First-principles data

PBEsol run on pyrochlore manganese pyroantimonate, S incorporated on the O sublattice (S_O) (4-fold site), 1/28 substitution (remark: not the ground state; doubtful: the moment doesn't fit the electron count, so bands are partly filled on this k-mesh) finished: electronic DOS in a window of about ±0.4 eV centered on the Fermi energy = 0.143 states/eV per atom, spin polarization near the Fermi level = 86.41 %, net magnetic moment of the simulation cell (spin only) = 39.67 μB, max. atomic spin moment m_s = 4.343 μB
PBEsol run on Be₂Sn₂PAs₃ [C2] finished: conduction-band effective mass = 0.30 m0
rVV10 run on ScInTe₃ [Cmc2₁] finished: V/N = 33.9 Å3/atom
HSE06 run on LaAuSi [P63/mmc], neutral Si vacancy, 24-atom cell finished: electronic DOS in a window of about ±0.4 eV centered on the Fermi energy = 0.471 states/eV per atom
r2SCAN+D4 run on In₅GaAl₂As₈ [Pm], neutral In vacancy (V_In) (site 5 of 5), 32-atom simulation cell finished: theoretical largest gap near E_F = 0.512 eV, theoretical energy gap between occupied and unoccupied states = 0.000 eV
HSE06 run on Rb₂AgAuH₆ [I4/mmm], neutral Ag vacancy (V_Ag), 40-atom simulation cell finished: net magnetic moment of the simulation cell (spin only) = 1 μB
HSE06 run on Cr₄ZnGaS₈ [I-4m2] finished: electronic DOS in a window of about ±0.4 eV centered on the Fermi energy = 0.281 states/eV per atom, spin polarization near the Fermi level = 68.36 %, max. atomic spin moment m_s = 3.061 μB
PBEsol+DMFT run on ScMnSi (001) [P4/nmm], film thickness 13.3 Å finished: largest paramagnetic-state d-shell local moment at long times = 1.869 μB, largest equal-time local magnetic moment of any d shell = 2.551 μB